Within RPBE//rev-vdW-DF2, *Al(CH<sub>3</sub>)Cl → *AlCl + *CH<sub>3</sub> on the Al-terminated (10-11) facet of Ni<sub>2</sub>Al<sub>3</sub> (remark: this method puts whole depositions too far uphill) is found to have a reaction energy (each species adsorbed separately) of -0.53 eV.